Crystal & Symmetry & Theory & Remark & Energy of mixing from CsCuCdSe2 and CsCuCdS2 in the Cmme structure [meV/atom] \\
\hline
Cs2Cu2Cd2SeS3 & Cm & vdW-DF2 & doubtful: the cell and its end members may not have kept one structure & 1.953 \\
ordered CsCuCdSe1.5S0.5 & Cm & PET-OMAD-S (machine-learned potential) & doubtful: the cell and its end members may not have kept one structure & 1.498 \\